r²SCAN+rVV10 gives the orthorhombic Cs2TeSe2 (111) surface (Cmc21) a surface formation energy of 0.27 J m⁻². Boltzmann equation in r²SCAN, with Si's mass set to 9 predicts that rhombohedral MnCrV2Si (R3m) (temperature: 300, mass of: Si, mass: 9.0) (remark: without scattering by spins) has an orientation-averaged phonon thermal conductivity at 300 K from the Boltzmann transport equation using r²SCAN and a modified mass for one element of 129.81 W m-1 K-1, a lattice thermal conductivity along the most conductive direction at 300 K (BTE, r2SCAN, atomic mass of one element changed) of 137.52 W m-1 K-1, a lowest directional κL at 300 K (r2SCAN, phonon BTE, mass of one element altered) of 114.37 W m-1 K-1, a lattice thermal conductivity anisotropy κ_max/κ_min at 300 K with one element's mass changed (BTE, r2SCAN) of 1.20, a mean phonon thermal conductivity of the isotopically pure crystal at 300 K from the Boltzmann transport equation in r2SCAN, with the mass of one element altered of 136.56 W m-1 K-1 and a κph,a (300 K, r2SCAN BTE, modified mass for one atomic species) of 137.52 W m-1 K-1. DFT-r2SCAN gives rhombohedral ZrMgSc2B4N2 (R-3m) (spin-orbit: if heavy) a r2SCAN resistivity of a square wire of width 8 nm at 300 K, including any spin-orbit correction of 27.0 uOhm cm. r²SCAN, from the optical spectrum gives In6Ga (P21/c) a Drude plasma energy ħω_p of 5.11 eV. evGW0 from r²SCAN gives orthorhombic Ga2MgGeN4 (Pmn21) a minimum vertical QP gap in eigenvalue-only self-consistent GW with fixed W (evGW0) of 4.16 eV. DFT-HSE06 gives rhombohedral NiGe2O5 (R3) (temperature: 300) (remark: without scattering by spins) a κL along the highest-κL direction (BTE, HSE06, 300 K) of 9.20 W m-1 K-1, an orientation-averaged phonon thermal conductivity at 300 K excluding phonon-isotope scattering (BTE with the HSE06 hybrid functional) of 7.88 W m-1 K-1, a 300 K lattice thermal conductivity (LTC) along a from the Peierls–Boltzmann equation using HSE06 of 9.20 W m-1 K-1, a BTE-calculated LTC along the b axis at 300 K using HSE06 of 9.20 W m-1 K-1 and a c-axis lattice thermal conductivity at 300 K from the Boltzmann transport equation with HSE06 of 5.02 W m-1 K-1. DFT-r2SCAN gives orthorhombic Co3FeY2Si4 (C222) an elastic shear modulus of 111 GPa and a Young modulus of 269 GPa. a thermal average over PBEsol's bands (fitted to HSE06's, with spin-orbit coupling) gives orthorhombic GeSiC2 (Pmc21) (carriers: holes) a HSE06 hole conductivity mass m*_cond of 0.810 m_0. r²SCAN+rVV10 predicts that PdBi3 (Im-3) has an elastic shear modulus of 21 GPa and a Young modulus of 58 GPa. DFT-r2SCAN predicts that rhombohedral In2Au (R-3m) has a mass density of 9.66 g/cm^3, an E_coh of 2.93 eV/atom and a DOS(EF) of 0.371 per eV per atom. Experimentally, In2Au (Fm-3m) has a density of 10.3 g/cm³. DD-r²SCANH with spin-orbit coupling predicts that SrIn2P2 (P63/mmc) has a calculated band gap of 1.22 eV. HSE06 with spin-orbit coupling predicts that triclinic SnC2NH8I2Br (P1) has a HSE06 spin splitting at the conduction band minimum of 111 meV, a HSE06 linear spin-splitting constant α_CBM of 1.53 eV Å, a Rashba-like share of the spin pattern at the bottom of the conduction band (HSE06 hybrid functional) of 63 %, a fraction of the CBM spin texture along a single axis (HSE06) of 92 %, a HSE06 overall share of conduction-band-edge spins along a single axis of 89 % and a HSE06 VBM valley splitting of 0.000 meV. r²SCAN+U predicts that the (110) surface of MgNiMnF6 (P42nm) has a valence band maximum below the vacuum level of 6.65 eV. r²SCAN, from the optical spectrum predicts that orthorhombic Re4W3Al4NaO27 (Pmc21) (wavelength: 633, thickness: 10) has a Drude plasma energy ħω_p of 3.48 eV. r²SCAN+rVV10 gives the monoclinic Lu3Pb2Li3Te8 (101) surface (P2/m) (remark: may be polar) a surface formation energy of 0.56 J m⁻². the Boltzmann equation for a metal (on r²SCAN's electron-phonon coupling, with PBEsol's spin-orbit correction) predicts that orthorhombic BiSn2Pt3 (Cmcm) has an electron mean free path λ at 300 K (r2SCAN, with any SOC correction) of 5.5 nm, a resistivity due to electron-phonon scattering at 300 K of 40.22 uOhm cm, a r2SCAN resistivity of a square wire of width 8 nm at 300 K, including any spin-orbit correction of 62.2 uOhm cm, a τ_Drude (300 K, r2SCAN, SOC-corrected where applicable) of 7.2 fs, a resistivity anisotropy ρ_max/ρ_min (r2SCAN, with any spin-orbit correction) of 1.33 and a r2SCAN electron-phonon resistivity at 300 K in the lowest-resistivity direction, including any SOC correction of 36.58 uOhm cm. r²SCAN+rVV10 gives the trigonal Mo2Ti (21-30) surface (P-3m1) a surface formation energy of 3.11 J m⁻². r²SCAN+U gives trigonal In2CuKO4 (P-3m1) a mass density of 5.84 g/cm^3 and a formation energy with respect to competing phases of 5 meV atom⁻¹. DFT-r2SCAN gives the tetragonal AlGaP2 (102) surface (I-42d) a valence band maximum below the vacuum level of 5.78 eV. r²SCAN+rVV10 gives the (3-10) surface of Y4CoAl3W4O24 (P1) (no spin) a surface formation energy of 1.33 J m⁻². DFT-r2SCAN gives LiAlH4 (Cmmm) an enthalpy of formation of -0.22 eV/atom. Measurements on LiAlH4 (P21/c) find a formation enthalpy of -28.5 kcal/mol (298 K). DFT-r2SCAN gives the orthorhombic HgBaGeTe4 (110) surface (Ama2) a valence band maximum below the vacuum level of 5.35 eV. DFT-HSE06 gives orthorhombic BaRb2GeTe4 (P21212) a calculated minimum direct band gap of 1.47 eV. r²SCAN+U gives Pt2TiO6 (P-31m) a bulk elastic modulus of 235 GPa. DFT-r2SCAN gives trigonal RbNa2ScP2O8 (P-3m1) a bulk elastic modulus of 70 GPa. DFT-r2SCAN gives NiBeSi (Pnma) a volume of 10.1 A^3/atom. Boltzmann transport at a constant relaxation time (r²SCAN's bands fitted to HSE06's, with spin-orbit coupling) gives Cu4Ge3O8 (R-3m) (temperature: 600, bands: hse06, doping: 21) a maximum n-type power factor at 600 K (τ = 10 fs) of 7.9 μW/(cm K²), a peak thermoelectric power factor (PF) for electrons along the most favorable axis at 600 K with a constant relaxation time of 10 fs of 9.8 μW/(cm K²), a peak σS² along the most favorable axis relative to σS² along the least favorable axis at equal n-type doping (600 K) of 1.4, a thermopower at 600 K for hole doping of 10²¹ cm⁻³ within the constant scattering time approximation of 212 μV/K, a conductivity effective mass m*c at 600 K for a hole concentration of 10²¹ cm⁻³ of 2.65 m_0 and a complexity factor Nv*K* for p-type doping of 10²¹ carriers/cm³ at 600 K of 2.8. DFT-HSE06 predicts that As2SeS2 (P21) has a calculated band gap of 2.29 eV. Experimentally, As2SeS2 (amorphous) has an optical gap of 2.1 eV. DFT-PBEsol gives cubic InNb6Sb (Pm-3) a net magnetic moment μ of 0.00 Bohr magnetons per atom. optB86b-vdW gives rhombohedral Pt3Se4 (R-3m) an enthalpy of formation of -0.33 eV/atom. r²SCAN+rVV10 predicts that the C15 Cr2Ta (210) surface (NSP calculation) has an electron work function of 4.23 eV. DFT-PBEsol gives tetragonal CoFeThSi2 (I-4m2) a bulk elastic modulus of 172 GPa.